DFT results

When C10H12F2O2S [P21] is calculated with HSE06, the calculated band gap is 4.58 eV.